Computed values

r2SCAN+rVV10 run on hexagonal La2O3(0001), originally bare, with an adsorbed HCl density of 7.5 nm⁻², in-plane supercell area: 1.20 nm2 (remark: a rebuilt layer, which a real surface needn't reach; from a provisional projection) finished: mean ICOHP of the intact back bonds to La before the modification (surface O bonded to 1 H of the added atoms) = -3.72 eV, mean ICOHP of the intact back bonds to La after the modification (surface O bonded to 1 H of the added atoms) = -2.59 eV